- MgCrH6 (R-3): OFR2 (remark: doubtful: it includes the strain energy of another functional's geometry) enthalpy of formation 0.23 eV per atom
- Ta4Al3 (I4/mmm): r²SCAN enthalpy of formation -0.15 eV per atom